AlInAu2Pd2Ti2 in P-4m2, No. 115, neutral Au-on-In antisite, 32-atom simulation cell
functional: HSE06
DOS within ~0.4 eV of EF: 0.463 states/eV per atom

W3Ta2S9Se in R3m, No. 160, neutral W vacancy defect (site 3 of 3), 45-atom simulation cell
functional: r²SCAN+rVV10+SOC
DOS within ~0.4 eV of EF: 0.314 states/eV per atom

PdPtMg2 in Cmmm, No. 65
functional: HSE06
DOS within ~0.4 eV of EF: 0.197 states/eV per atom

Hf3Te in P1, No. 1, substitutional Se impurity at the Te site, 1/8 substitution
functional: GAM
DOS within ~0.4 eV of EF: 0.653 states/eV per atom

WNbGeSi3 in P4mm, No. 99, neutral Ge vacancy defect, 24-atom simulation cell
functional: MS-PBEl
DOS within ~0.4 eV of EF: 0.424 states/eV per atom

Ni2Fe in P-3m1, No. 164, neutral Fe vacancy defect, 27-atom simulation cell
functional: PBEsol
DOS within ~0.4 eV of EF: 1.153 states/eV per atom
electron spin polarization in an energy window around EF: -42.05 %
net magnetic moment of the simulation cell (spin only): 31.89 Bohr magnetons
largest on-site spin moment: 2.599 Bohr magnetons

GaPt7Ca2Si3 in I-4m2, No. 119, substitutional As impurity at the Si site (5-fold site), 1/6 substitution
functional: r2SCAN
DOS within ~0.4 eV of EF: 0.307 states/eV per atom

Ti4GeN2 in Cmcm, Pb substituting for Ti (14-fold site), 1 in 24
functional: r²SCAN+SOC
DOS within ~0.4 eV of EF: 0.494 states/eV per atom